HSE06 predicts that TaOCl₂ (#12) has a calculated band gap of 1.84 eV.
r2SCAN+rVV10 predicts that Ba₂AcAu₃Si₃ (#38) has a calculated band gap of 0.00 eV.
r2SCAN gives Hg₃SnF₆ (#14) a calculated band gap of 2.87 eV.
r2SCAN predicts that Ba₂CuScO₄ (#123) has a calculated band gap of 2.37 eV.